Calculated properties

Formula; Symmetry; System; Method; Remark; Result
RuTa2; P4/mmm, tetragonal; (110)-oriented surface, 4.5 Å thick; r²SCAN+D3(BJ); -; WF 4.5 eV
Mo2W3Ta2; R-3m, rhombohedral; (10-11)-oriented surface, 11.4 Å thick; PBEsol; -; calculated E_gap 0.0 eV
Ni3Se4O10Cl2; C2/m, monoclinic; -; PBEsol+DMFT; not the ground state; "maximum long-time d-shell magnetic moment in the paramagnetic phase 1.883 μ_B; largest instantaneous d-shell moment m_inst 1.915 μ_B"
ZnAuY2; P4/mmm, tetragonal; neutral Y on the Zn site, periodic cell with 32 atoms; r²SCAN; -; "average outward relaxation of the first-neighbor shell around the defect 0.162 Å; largest displacement of a host atom 0.207 Å"